## Ca2Ir5B4 in Fmmm, substitutional Au on the Ir site (site 3 of 3), substituted fraction x = 1/15
r2SCAN results
density of states within about 0.4 eV of the Fermi energy: 0.170 states/eV per atom

## HfNbCoSi2 in C2/m, substitutional Ga on the Si site (next to 3 Co, 4 Hf, 1 Nb and 1 Si), substituted fraction x = 1/12
r2SCAN results
density of states within about 0.4 eV of the Fermi energy: 0.562 states/eV per atom

## Fe12B5Si in Immm, neutral Si antisite on the Fe site (14-fold site), cell size N_atoms = 36
PBEsol results
density of states within about 0.4 eV of the Fermi energy: 1.025 states/eV per atom
near-EF spin polarization: -2.54 %
net spin magnetization integrated over the cell: 5.92 μ_B
largest single-site spin moment (m_max): 0.981 μ_B

## Cr6GaGe in Pm-3, substitutional Sn on the Ga site, substituted fraction x = 1/4
r2SCAN results
density of states within about 0.4 eV of the Fermi energy: 0.710 states/eV per atom

## CaLa3Te4 in Cmmm, neutral vacant Te site (next to 1 Ca and 5 La), cell size N_atoms = 32
optB88-vdW results
density of states within about 0.4 eV of the Fermi energy: 0.559 states/eV per atom

## Zr2NiGe2 in C2/m
OFR2 results
density of states within about 0.4 eV of the Fermi energy: 0.520 states/eV per atom

## SrCo3Ge2 in P6/mmm, substitutional Cu on the Co site, substituted fraction x = 1/18
r2SCAN results
density of states within about 0.4 eV of the Fermi energy: 0.670 states/eV per atom

## AgCu4Al3 in P3m1, Au substituting for Cu (next to 6 Al and 6 Cu), 25% Au
HSE06 results
density of states within about 0.4 eV of the Fermi energy: 0.244 states/eV per atom

## Pd4AuAl in C2/m, neutral H interstitial, cell size N_atoms = 36
r2SCAN-L results
density of states within about 0.4 eV of the Fermi energy: 0.488 states/eV per atom

## ordered Hf0.5Zr0.5Ag in Cmm2
r2SCAN results
density of states within about 0.4 eV of the Fermi energy: 0.503 states/eV per atom
Hill shear modulus: 53.32 GPa
VRH Young's modulus: 139.4 GPa
νH: 0.308
polycrystalline longitudinal elastic wave velocity vl: 4.327 km s⁻¹
S-wave velocity of the polycrystalline material: 2.280 km s⁻¹

## Nb5MoN6 in P-31m
HSE06 results
density of states within about 0.4 eV of the Fermi energy: 0.279 states/eV per atom
mixing energy relative to MoN and NbN in the P63/mmc structure: -11.90 meV/atom

## BaSrPd2P2 in P-3m1, S substituting for P, 1 in 8
r2SCAN results
remark: doubtful
density of states within about 0.4 eV of the Fermi energy: 0.474 states/eV per atom